Computed values

When rhombohedral ScSb₃Te₆ in No. 166 is calculated with r2SCAN+rVV10, the elastic constant (C11) is 75.2 GPa, the elastic constant (C12) is 19.4 GPa, the elastic constant (C13) is 17.0 GPa, the elastic constant (C33) is 33.7 GPa, the elastic constant (C44) is 16.9 GPa and the elastic constant (C14) is 8.3 GPa.
We ran DFT-r2SCAN on monoclinic Au₈Ga₂Sn in No. 12 and found that its colour CIELAB (L*) is 87, its colour CIELAB (a*) is 0.00, its colour CIELAB (b*) is 4 and its colour CIELAB (C*) is 4.
When orthorhombic YCu₅Al in No. 62 is calculated with DFT-r2SCAN, the states at the Fermi level per eV per atom of its element (Y 4d) is 0.81, the states at the Fermi level per eV per atom of its element (Cu 3d) is 0.13 and the states at the Fermi level per eV per atom of its element (Al 3p) is 0.74.
When tetragonal Ag₉Ga₂Sn in No. 123 is calculated with DFT-r2SCAN, the colour CIELAB (L*) is 93, the colour CIELAB (a*) is -3, the colour CIELAB (b*) is 22 and the colour CIELAB (C*) is 22.
We ran DFT-r2SCAN on orthorhombic Eu₃Ga₅ in No. 63 and found that its permittivity at 633 nm (ε1) is 8.7 and its permittivity at 633 nm (ε2) is 22.
When triclinic PdC₁₀N₂H₁₀Cl₆ in No. 2 is calculated with r2SCAN + spin-orbit coupling, the valence spin splitting is 0.00 meV, the valence spin splitting coefficient α is 0.00 eV Å, the conduction spin splitting is 0.00 meV and the conduction spin splitting coefficient α is 0.00 eV Å.
When monoclinic Tl₂UNpS₆ in No. 14 is calculated with r2SCAN+rVV10, the site moments (U) is 0.16 μB and the site moments (Np) is 2.88 μB.
When CoTi(PO4)2 in P-1 is calculated with r2SCAN+U, the electrons per atom (filled shells, Co 3d) is 7.1, the band centre from the valence band top (filled shells, Co 3d) is -2.27 eV, the electrons per atom (filled shells, Ti 3d) is 1.9, the band centre from the valence band top (filled shells, Ti 3d) is -4.31 eV, the electrons per atom (filled shells, P 3p) is 1.0 and the band centre from the valence band top (filled shells, P 3p) is -5.85 eV.